Simulation summary

Calculations on a surface Ta atom (bonded to 5 N, and to O of the adsorbate; 0.5 Å below the adsorbate-free surface's top heavy atom) beside reacted acetic acid (split into C2H3O (on Ta) and OH (on Ta)) on structurally distorted (100)-oriented cubic TaN with a bare surface (coverage 0.65 × 10¹⁴ cm⁻²) with RPBE ΔSCF on r²SCAN+rVV10 geometries (remark: its lab check passed, but had no case like this; the thin slab distorts; the surface is metastable, as it has a lower form; the slab is probably too thin, so it may be 0.4 eV off; other products may be lower) yield a Ta 4f7/2 core-level shift with respect to the substrate line of 0.31 eV.